Computed values

B2NP [Pmn2_1] by MACE-MPA-0 (machine-learned potential) -> average volume per atom 9 Å3/atom
ZrMoIr6 [P4/mmm] by HSE (remark: doubtful: it includes the strain energy of another functional's geometry) -> enthalpy of formation -0.7 eV/atom
AuSbSr [P-6m2], under uniaxial strain of +1.6% in the [11-20] direction by r²SCAN -> calculated bandgap 0.0 eV
AsMg2O6Sb [R-3] by r2SCAN+D3(BJ) -> electron effective mass 0.45 m₀
CsRhSe2 [P-3m1] by PET-OMat-S (machine-learned potential) -> stiffness matrix element C44 22.22 GPa, Poisson's ratio (Hill) 0.277, v_L (polycrystal) 3.703 km/s, aggregate shear-wave velocity V_S 2.058 km/s, Debye characteristic temperature from elastic data 229.3 K
BeCd3SeTe3 [R3m] by Hartree-Fock+SOC -> calculated bandgap 6.8 eV
Nb3Cu [Cmmm] by r²SCAN -> volumetric mass density 8.624 g/cm³, avg. NN distance r_NN 2.707 Å, cell length a 3.435 Å, b lattice parameter 4.277 Å, unit cell dimension c 8.973 Å, average distance from the Cu site to its 14 nearest neighbors 2.896 Å
Al5Ni4Pt [P4/mmm] by MACE-MPA-0 (machine-learned potential) (remark: without LO-TO splitting) -> highest optical phonon frequency at Γ 339 cm⁻¹